DFT results

With harmonic transition-state theory on r2SCAN+rVV10//rev-vdW-DF2, we obtain for the reaction Mo(EtCp)2* → Mo(EtCp)* + (EtCp)* on Mo(110) (remark: the same calculation in rev-vdW-DF2 missed its lab check on barriers) a base-10 logarithm of the forward reaction rate constant in s⁻¹ at 200 °C of 6.5, a base-10 logarithm of the forward reaction rate constant in s⁻¹ at 300 °C of 7.6, a base-10 logarithm of the forward reaction rate constant in s⁻¹ at 400 °C of 8.5 and a log10(k_rev/s⁻¹) at 300 °C, per site at unit coverages of 7.3.

Calculations on (N2)_i in amorphous In–Ga–Zn–O (In:Ga:Zn = 2:3:1) (site: beside a void, form at q = 0: N2 molecule, metal bonds: none on either N, EC − EF = 0 eV, reference: N2(g)) with HISS (remark: a learned potential made the glass; not checked against measurements; without dispersion; one site in one model; includes a lasting rearrangement of the glass) yield a formation energy in charge state 0 of 1.31 eV.

With r2SCAN + a Boltzmann size-effect model, we obtain for α-AlTi3C2 ((0001)-oriented single crystal, current in the (0001) plane at 90° to [11-20], completely diffuse boundary scattering at the surfaces) (remark: not checked against measurements; its bulk resistivity comes from a calculation that missed its lab check) a line resistivity at 295 K (5 nm CD, aspect ratio 1) of 29.6 uOhm cm, a line resistivity at 295 K (10 nm CD, aspect ratio 1) of 21.3 uOhm cm and a line resistivity at 295 K (20 nm CD, aspect ratio 1) of 16.8 uOhm cm.

Calculations on the surface reaction Ti(CH2)Cl3_ads → TiCl3_ads + CH2_ads on C54 TiSi2(111), Si termination with harmonic transition-state theory on rev-vdW-DF2 (remark: this method missed its lab check on barriers) yield a base-10 logarithm of the forward reaction rate constant in s⁻¹ at 200 °C of 9.8, a base-10 logarithm of the forward reaction rate constant in s⁻¹ at 300 °C of 10.3, a base-10 logarithm of the forward reaction rate constant in s⁻¹ at 400 °C of 10.6 and a log10(k_rev/s⁻¹) at 300 °C, per site at unit coverages of 9.1.